Simulation summary

Calculations on rock-salt RbF (Fm-3m) with PBEsol yield a longitudinal speed of sound in a polycrystal of 3.503 km/s, a transverse speed of sound in a polycrystal of 1.917 km/s and an elastic Debye temperature of 226.9 K. In experiments on RbF (Fm-3m), the longitudinal speed of sound is 3.416 km/s (rock salt, 295 K, Hill average of single-crystal constants, ultrasonic pulse), the transverse speed of sound is 1.82 km/s (rock salt, polycrystal) and the Debye temperature is 228 K.

Calculations on BeTe (F-43m) with LDA yield a longitudinal speed of sound in a polycrystal of 4.817 km/s, a transverse speed of sound in a polycrystal of 2.870 km/s and an elastic Debye temperature of 340.4 K.

With PBEsol, we obtain for As3BiMg6 (Cm) a longitudinal speed of sound in a polycrystal of 4.216 km/s, a transverse speed of sound in a polycrystal of 2.171 km/s and an elastic Debye temperature of 255.4 K.

With PBEsol, we obtain for rock-salt strontium telluride (Fm-3m) a longitudinal speed of sound in a polycrystal of 3.622 km/s, a transverse speed of sound in a polycrystal of 2.103 km/s and an elastic Debye temperature of 210.3 K.

With PBEsol, we obtain for zinc-blende boron phosphide (F-43m) (+0.75% strain applied along the [111] axis) a longitudinal speed of sound in a polycrystal of 11.31 km/s, a transverse speed of sound in a polycrystal of 7.375 km/s and an elastic Debye temperature of 1063 K. Measurements on unstrained BP (F-43m) find a Debye temperature of 985 K.

With PBEsol, we obtain for cesium auride (Pm-3m) (biaxial ε_∥ = -0.5%, (001) plane) a longitudinal speed of sound in a polycrystal of 1.872 km/s, a transverse speed of sound in a polycrystal of 1.041 km/s and an elastic Debye temperature of 105.0 K. Experiment gives unstrained CsAu (CsCl type, Pm-3m) a Debye temperature of 72 K (4.2 K, from recoil-free fraction relative to metallic Au, at 1 bar, 197Au Mössbauer spectroscopy).

Calculations on HfNiSi (F-43m) with PET-OMAD-S (machine-learned potential) yield a longitudinal speed of sound in a polycrystal of 5.351 km/s, a transverse speed of sound in a polycrystal of 2.981 km/s and an elastic Debye temperature of 394.8 K.

With PET-MAD-S 1.6 (machine-learned potential), we obtain for RuSc (Pm-3m) (in the TiRu lattice) a longitudinal speed of sound in a polycrystal of 6.231 km/s, a transverse speed of sound in a polycrystal of 3.102 km/s and an elastic Debye temperature of 424.7 K.

With PET-OMAD-S (machine-learned potential), we obtain for half-Heusler HfPdSn (F-43m) a longitudinal speed of sound in a polycrystal of 4.353 km/s, a transverse speed of sound in a polycrystal of 2.193 km/s and an elastic Debye temperature of 266.9 K.

With PBEsol, we obtain for cadmium telluride a longitudinal speed of sound in a polycrystal of 3.228 km/s, a transverse speed of sound in a polycrystal of 1.559 km/s and an elastic Debye temperature of 160.5 K. In experiments on it, the longitudinal speed of sound is 3.4 km/s (zincblende, 300 K), the transverse speed of sound is 1.7 km/s (zincblende, 300 K) and the Debye temperature is 160 K (calorimetric, limit T to 0 K).

With PET-OMAD-S (machine-learned potential), we obtain for InLu3P (Pm-3m) a longitudinal speed of sound in a polycrystal of 3.735 km/s, a transverse speed of sound in a polycrystal of 2.078 km/s and an elastic Debye temperature of 232.9 K.

Calculations on MgO3Zn2 (I-4m2) (+1.5% strain applied along the [001] axis) with PBEsol yield a longitudinal speed of sound in a polycrystal of 6.340 km/s, a transverse speed of sound in a polycrystal of 2.945 km/s and an elastic Debye temperature of 433.3 K.